DFT results

When C substituting for P (next to 2 Al and 2 B) in GaAl3B2P6 in C2 (1 in 18) is calculated with EV93, the calculated largest energy gap near the Fermi level is 1.032 eV and the calculated energy of the lowest unoccupied state relative to the highest occupied state is 0.000 eV.

We ran MACE-MPA-0 (machine-learned potential) on the (11-20) surface plane of trigonal In2GaNSb2 in P3m1 (film thickness 10.3 Å) and found that its surface energy is 0.12 J/m².

We ran DFT-PBEsol on monoclinic InGa3P2Sb2 in C2 and found that its harmonic mean of the directional hole effective masses is 0.087 m_e, its Hill-averaged shear modulus GH is 35.90 GPa, its Young's modulus (Voigt–Reuss–Hill average) is 90.42 GPa, its Voigt-Reuss-Hill Poisson ratio ν_VRH is 0.259, its Vickers hardness predicted by an empirical model is 5.422 GPa and its polycrystalline longitudinal sound velocity is 4.616 km/s.

When lead replacing silicon in triclinic Fe13Si2 in P-1 (site fraction 1/4) is calculated with DFT-r2SCAN, the a-axis lattice constant is 4.087 angstrom, the cell parameter along the b axis is 6.471 angstrom, the cell parameter along the c axis is 7.429 angstrom, the average distance from the impurity site to the 8 nearest atoms is 2.624 angstrom and the ΔV/V (per-atom volumes) is 4.033 %.